| Crystal | Space group | Functional | Volume [Å³ per atom] |
|---|---|---|---|
| ZrCoZn | P-62m | DFT (PBEsol) | 15 |
| CoZn8 | P-62m | PET-OMat-S (machine-learned potential) | 14 |